DFT results

tetragonal Cu₂Au₅Zn (I4/mmm)
functional: DFT-r2SCAN
nearest-neighbour spacing d(Au–Au): 2.79 Å
Au–Zn nearest-neighbor distance: 2.79 Å
Cu–Au nearest-neighbor distance: 2.79 Å

CsAgZnSe2 (Cmme)
functional: r2SCAN+rVV10
Ag–Se nearest-neighbor distance: 2.48 Å
Zn–Se nearest-neighbor distance: 2.49 Å
Cs–Se nearest-neighbor distance: 3.69 Å

tetragonal Pd₅GaAs (P4/mmm)
functional: DFT-r2SCAN
Pd–As nearest-neighbor distance: 2.50 Å
Pd–Ga nearest-neighbor distance: 2.76 Å
nearest-neighbour spacing d(Pd–Pd): 2.76 Å

rhombohedral FrFe(CO₃)₂ (R-3)
functional: r2SCAN+U
C–O nearest-neighbor distance: 1.28 Å
Fe–O nearest-neighbor distance: 2.02 Å
Fr–O nearest-neighbor distance: 3.12 Å

NaCa2CeO4 (I4/mmm)
functional: r2SCAN+U
Ce–O nearest-neighbor distance: 2.37 Å
Ca–O nearest-neighbor distance: 2.41 Å
Na–O nearest-neighbor distance: 2.41 Å

tetragonal Zr₂OsPtSb₂ (I-42d)
functional: DFT-r2SCAN
Os–Sb nearest-neighbor distance: 2.72 Å
Zr–Os nearest-neighbor distance: 2.75 Å
Zr–Pt nearest-neighbor distance: 2.76 Å

hexagonal Y₃RhAu₂In₃ (P-62m)
functional: DFT-r2SCAN
Rh–In nearest-neighbor distance: 2.75 Å
Au–In nearest-neighbor distance: 2.93 Å
Y–Au nearest-neighbor distance: 3.05 Å

tetragonal V₂Zn₃ (I4/mmm)
functional: DFT-r2SCAN
nearest-neighbour spacing d(V–V): 2.62 Å
nearest-neighbour spacing d(Zn–Zn): 2.62 Å